formula; symmetry; case; method; remark; result
CdSnSeTe; -; sheet, +1% biaxial strain in its plane; WC; -; theoretical lowest direct bandgap 0.551 eV
Ti₃Zr₂SSe₉; P3m1, no. 156; -; rev-vdW-DF2; -; volume per atom 22.5 Å³ per atom
Cs₂Cu₂HfSe₄; C222, no. 21; -; r2SCAN+rVV10; -; CBM effective mass 0.53 m0
Mg₂HgMnTe₄; P3m1, no. 156; -; DFT (PBEsol); not the ground state; "harmonic mean of the directional hole effective masses 0.235 m0; maximum atom-resolved spin moment 4.273 Bohr magnetons; median photon energy hν for optical transitions 3.928 eV"
AlGa; R3̄m, no. 166; -1% biaxial strain in the (0001) plane; r2SCAN meta-GGA; -; "density of electronic states g(E) within roughly 0.2 eV on either side of the Fermi level 0.369 states/eV per atom; average v_F 14.96 10⁵ m/s"
Zr₈In₄Cd₃Ga; I4/mmm, no. 139; -1.5% uniaxial strain along [001]; r2SCAN meta-GGA; -; volume per atom 21.2 Å³ per atom
K₂HgSiTe₄; I4̄2m, no. 121; +1.5% uniaxial strain along [001]; r2SCAN meta-GGA; -; "strain energy per atom 1.169 meV per atom; longitudinal stress in uniaxial tension (+) or compression (−) 0.766 GPa"
KYbBr3; Pm-3m; +1.5% biaxial strain in the (111) plane, other dimensions held; HSE06 hybrid DFT; -; CBM effective mass 0.37 m0